{"formula": "NiSnO3", "sg": "R3c", "case": "(10-14) surface", "xc": "r²SCAN+U", "remark": "may be polar", "surface energy [J/m²]": 1.90}
{"formula": "monoclinic GaMgSiN3", "sg": "Cc, #9", "xc": "DFT (r2SCAN)", "remark": "without LO-TO splitting", "highest zone-center phonon [cm⁻¹]": 888}